First-principles data

| Crystal | Symmetry | Case | Theory | Remark | Result | measured |
|---|---|---|---|---|---|---|
| intermetallic RuCo2NiAl2 | No. 156 | at 5 gigapascals | r²SCAN | - | density of states N(E) averaged over approximately EF ± 0.2 eV 0.570 states/eV per atom; spin polarisation in the vicinity of the Fermi level -35.77 %; maximum local spin moment 1.188 μ_B | - |
| CeSF (cerium fluorosulfide) | No. 129 | - | r²SCAN | - | reflectivity at 589 nm 19.20 %; real part of the complex refractive index at 589 nm 2.559; imaginary refractive index (589 nm) 0.050; real part of the complex refractive index at 193 nm 2.793; imaginary refractive index (193 nm) 1.357 | refractive index 2.03 (at 589 nm, middle principal value) |
| intermetallic V2Pt3Zn | No. 123 | - | r²SCAN | - | cell volume per atom 14.1 Å³ per atom | - |
| ZrHf5C2P2 | No. 38 | (100) biaxial strain, ε = +3% | PET-OMat-S (machine-learned potential) | - | strain energy 25.98 meV atom⁻¹; mean in-plane normal stress in the tension-positive convention 8.345 GPa | - |
| Cu4Ag2Al9 | C2/m | - | PET-MAD-S 1.6 (machine-learned potential) | - | cell volume per atom 14.7 Å³ per atom | - |
| vanadium indium aluminum oxide (VIn2AlO6) | No. 146 | - | HSE12s | - | maximum local spin moment 1.872 μ_B | - |
| VNiSrBaO6 | No. 216 | - | PBEsol+DMFT | - | largest paramagnetic-state d-shell local moment at long times 0.854 μ_B; highest instantaneous on-site magnetic moment of the d electrons 1.434 μ_B; QP mass enhancement 2.615 | - |
| WV3Si2C6 | No. 156 | - | MACE-MPA-0 (machine-learned potential) | - | formation energy per atom 0.06 eV atom⁻¹ | - |
| C32H22O2 | No. 14 | - | PBEsol+D3(BJ) | doubtful | electron effective mass 2.20 m₀ | - |
| Si5Ge6C | No. 156 | uniaxial strain ε = -1.5% along [0001] | PET-OMat-S (machine-learned potential) | - | strain energy 2.356 meV atom⁻¹; axial stress under uniaxial loading (tensile positive) -2.454 GPa | - |
| CdPb3SeTe3 | No. 8 | (001) biaxial strain, ε = +3% | HSE06 | - | calculated electronic band gap 1.07 eV | - |
| lead cadmium selenide (PbCdSe2) | No. 26 | - | GGA-PBEsol | - | imaginary refractive index (193 nm) 1.782 | - |
| ordered AlP0.25Sb0.75 | No. 160 | - | PBEsol0 | - | calculated lowest direct band-gap energy E_dir 1.523 eV | - |
| ordered ZnAs0.75P1.25 | No. 1 | - | PET-OMat-S+D3(BJ) (machine-learned potential) | without LO-TO splitting | maximum zone-center phonon frequency (no LO-TO splitting) 450 cm^-1 | - |
| cesium manganese antimonide (CsMnSb) | No. 129 | fixed RbMnSb cell | SCAN | - | net magnetic moment μ 0.00 μ_B/atom | - |
| intermetallic Zr3Ti3Sn2Ga | No. 189 | - | LDA | - | calculated electronic band gap 0.00 eV | - |
| In2MnZnF6 | Fm-3m | -1% uniaxial strain along [110] | PBEsol+DMFT | - | calculated electronic band gap 3.47 eV | - |
| C2H12F6N6Ti | No. 12 | at 4 gigapascals | r²SCAN+D3(BJ) | doubtful: two programs disagree under rVV10 | a 12.35 Å; length of lattice vector b 7.375 Å; distance from fluorine to the closest atom in its first coordination shell 1.742 Å | - |
| intermetallic Ti2Cu3 | No. 129 | - | MS-PBEl | - | real part of the complex refractive index at 193 nm 1.105; imaginary refractive index (193 nm) 2.430 | - |
| Mg5ZnSe3Te3 | P3m1 | -0.75% biaxial strain in the (11-20) plane | HSE06 | - | calculated electronic band gap 2.53 eV | - |
| GeClBr | No. 12 | - | TASK | - | calculated electronic band gap 3.65 eV | - |
| Al3ScBN5 | No. 160 | - | TASK | - | hole eff. mass (directional harmonic avg.) 0.680 m₀ | - |
| CrPTe3 | No. 12 | - | LDA | - | cell volume per atom 25.9 Å³ per atom | - |
| C3H5N3O8 | No. 36 | - | HSE06+D3(BJ) | - | calculated electronic band gap 5.61 eV | - |